First-principles data

Formula & Space group & Case & Functional & Result \\
\hline
HfTi3N2 & Amm2 & (010) surface, 3.5 Å film & r2SCAN & mean nearest-neighbour (NN) spacing 2.053 Å; height difference between the highest and lowest nuclei in the film 2.583 Å; shortest interatomic distance 2.013 Å \\
Si9C & R3m, no. 160 & (11-20) surface plane, 3.7-Å-thick slab & PBEsol & mean nearest-neighbour (NN) spacing 2.137 Å; height difference between the highest and lowest nuclei in the film 2.588 Å; shortest interatomic distance 1.814 Å \\
3R-molybdenum ditelluride & - & two-dimensional crystal, thickness of 2 layers & rev-vdW-DF2 & mean nearest-neighbour (NN) spacing 2.737 Å; vertical distance between the top and bottom atoms 10.71 Å; average layer spacing d_avg 7.080 Å \\
rock-salt ZnO & Fm-3m & (110) surface, 9.2 Å film & PBE & mean nearest-neighbour (NN) spacing 2.067 Å; height difference between the highest and lowest nuclei in the film 7.554 Å; shortest interatomic distance 2.041 Å \\
tungsten (W) & - & (110)-oriented film, ~9 Å thick, outermost W replaced by In & PBEsol & mean nearest-neighbour (NN) spacing 2.708 Å; vertical distance between the top and bottom atoms 7.322 Å; nearest-neighbor distance between a substituted site and the rest of the film 3.018 Å \\
elemental mercury (Hg) & - & (001)-oriented film, ~8 Å thick, outermost Hg replaced by In & PBE & mean nearest-neighbour (NN) spacing 3.182 Å; vertical distance between the top and bottom atoms 5.143 Å; nearest-neighbor distance between a substituted site and the rest of the film 3.182 Å \\
indium (In) & P63/mmc, no. 194 & (0001) surface plane, 5.4-Å-thick slab & PBEsol & mean nearest-neighbour (NN) spacing 3.302 Å; height difference between the highest and lowest nuclei in the film 2.750 Å; shortest interatomic distance 3.302 Å \\
Sc2In2AlN5 & Imm2 & (010) surface, 4.6 Å film & PBE & mean nearest-neighbour (NN) spacing 2.177 Å; height difference between the highest and lowest nuclei in the film 2.679 Å; shortest interatomic distance 2.019 Å \\
SnSb2Se2Te2 & R3m & sheet, 1 layer & r2SCAN+rVV10 & mean nearest-neighbour (NN) spacing 2.896 Å; vertical distance between the top and bottom atoms 11.15 Å; length of lattice vector a 4.165 Å \\
cubic indium(III) nitride & - & (110) surface plane, 10.6-Å-thick slab & r2SCAN & mean nearest-neighbour (NN) spacing 2.125 Å; height difference between the highest and lowest nuclei in the film 8.927 Å; shortest interatomic distance 2.064 Å \\
2H-zinc(II) sulfide & - & (11-20) surface plane, 7.6-Å-thick slab & PBEsol & mean nearest-neighbour (NN) spacing 2.263 Å; height difference between the highest and lowest nuclei in the film 5.958 Å; shortest interatomic distance 2.237 Å \\
mercuric telluride (HgTe) & - & (110)-oriented film, ~7 Å thick, outermost Te replaced by Se & PBE & mean nearest-neighbour (NN) spacing 2.727 Å; vertical distance between the top and bottom atoms 4.618 Å; nearest-neighbor distance between a substituted site and the rest of the film 2.685 Å \\
PZT 50/50 (Pb2ZrTiO6) & Amm2, no. 38 & (010) surface plane, 16.0-Å-thick slab & PBEsol & mean nearest-neighbour (NN) spacing 2.033 Å; height difference between the highest and lowest nuclei in the film 15.67 Å; shortest interatomic distance 1.770 Å \\
HfGeO4 & Cmmm & (100) surface, 6.5 Å film & PBE & mean nearest-neighbour (NN) spacing 1.899 Å; height difference between the highest and lowest nuclei in the film 6.296 Å; shortest interatomic distance 1.775 Å \\
dimolybdenum nitride (Mo2N) & R-3m, no. 166 & (10-11) surface plane, 12.3-Å-thick slab & PBEsol & mean nearest-neighbour (NN) spacing 2.095 Å; height difference between the highest and lowest nuclei in the film 10.55 Å; shortest interatomic distance 2.040 Å \\
CdNiCoGe & P4mm, no. 99 & (110) surface plane, 6.0-Å-thick slab & PBEsol & mean nearest-neighbour (NN) spacing 2.444 Å; height difference between the highest and lowest nuclei in the film 4.388 Å; shortest interatomic distance 2.271 Å \\